Computed values

compound	symmetry	case	method	remark	result
TS2 of H2O2-mediated oxidation of the Si-Sn bond in the SiF3-SnH3 cluster (SiGeSn model) in aqueous solution	-	3 further explicit waters, etchant at 1 mol/L, multistep oxidation; at this point: Si-O forms	ωB97M-V/SMD//B3LYP-D4	-	Wiberg index of the scissile Si–Sn bond to the leaving group 0.82; IAO net charge q(Si) of the central atom 1.61 e; intrinsic atomic orbital (IAO) charge of the departing tin 0.37 e; Wiberg bond index of the forming Si–O bond 0.10
amorphous In-Ga-Zn oxide (In:Ga:Zn = 2:1:3)	-	O atom (bonded to 3 In and 1 Zn; 2.86 Å from the defect) at an O vacancy holding two H (charge 0; as two H on metals; the missing O was bonded to 2 In and 2 Zn; nearest metals In at 2.2 Å, In at 2.2 Å, Zn at 2.4 Å, Zn at 3.1 Å and Zn at 3.1 Å)	DFT-r2SCAN	such values missed their lab check; a learned potential made the glass	electric quadrupole coupling constant C_Q of the O-17 nucleus 1.80 MHz; quadrupolar asymmetry parameter η_Q 0.79
α-Al2O3	-	substitutional bismuth on the aluminum site, charge +1, spin 1/2, about C3 symmetry, nucleus: Al with 6 O at 1.80 to 1.98 Å, 2.96 Å from the atom with the most spin, mean of 3 alike	r²SCAN on HSE06 geometries	the isotropic part lacks core polarization	isotropic ²⁷Al HFCC -4.54 MHz; ²⁷Al anisotropic hyperfine constant b (A∥ = a + 2b) 0.30 MHz
TiO2	P42/mnm	(001) surface, rutile-type structure, 17.7 Å slab, with a stepped cut in a cell of 4.60 × 9.19 Å, for the outermost O atom	DFT-r2SCAN	may depend on the slab's thickness	partial charge from Bader analysis -1.16 e; shortest O-Ti interatomic distance 1.847 Å